Computed values

Zr3FeCo8 [P-4m2]; r2SCAN meta-GGA; density ρ: 8.28 g/cm³; E$_{hull}$ (compound itself excluded from the hull): 52 meV/atom; cohesive energy E$_c$: 5.14 eV per atom; electronic DOS g(E$_F$): 0.69 per eV per atom
Tl$_2$MgSnTe$_4$ [#121]; r2SCAN+rVV10 with independent particles and HSE06's gap, where absorption reaches 1 per μm (remark: 0.70 eV above the gap); photon energy at which the absorption coefficient reaches 1 μm⁻¹: 1.65 eV
Co3S4 [Fd-3m], gap: own, wavelength: 248, period: 100, width: 30, height: 150; r2SCAN with the gap of VASP's r2SCAN+rVV10, with independent particles; film RI at 248 nm: 1.70; film extinction coefficient at 248 nm: 1.62
Ba(ClO4)2 [Fddd]; r2SCAN+rVV10; shear modulus: 18 GPa; Young's modulus: 49 GPa
Y$_2$VO$_5$ [#15]; r2SCAN+U; density ρ: 4.57 g/cm³; E$_{hull}$ (compound itself excluded from the hull): 68 meV/atom
LiGeSbTe3 [P3m1]; Boltzmann equation in r2SCAN+rVV10; average frequency-normalised phonon linewidth at 300 K (Boltzmann transport, r2SCAN): 10.98 %
ScIr$_3$B$_2$ [#191]; r2SCAN meta-GGA; heat of formation: -0.69 eV per atom
InSbTe3 [R3m]; r2SCAN+rVV10 (remark: without LO-TO splitting); highest-frequency Γ mode without LO–TO splitting: 169 cm⁻¹
rock-salt SrO [#225], temperature: 600; Boltzmann equation in the hybrid HSE06; orientationally averaged κ$_{ph}$ at T = 600 K from the BTE with HSE06 force constants: 5.21 W/(m K); smallest principal value of the HSE06 BTE lattice thermal conductivity tensor at 600 K: 5.21 W/(m K); ratio of κ$_L$ along the most conductive direction to that along the least conductive at 600 K (Boltzmann transport, HSE06): 1.00; mode-averaged relative phonon linewidth ⟨Γ/ω⟩ (HSE06 + BTE, 600 K): 7.17 %; coherence (tunnelling) conductivity normalised to total κ$_L$ at 600 K (HSE06 + BTE): 3.58 %
4H-Ag [#194], (20-21) facet; r2SCAN meta-GGA; surface energy σ: 0.98 J/m^2; vs experiment: Ag (Fm-3m): mean surface energy = 1.1 J/m² (at the melting point)
Dy2GeO5 [C2/c]; r2SCAN+rVV10; B$_0$: 86 GPa
Ca$_3$HgO$_4$ [#59]; phonons at Γ and the response to a field (r2SCAN); static dielectric constant used in AMSET: 11.1; effective polar optical phonon energy: 57 meV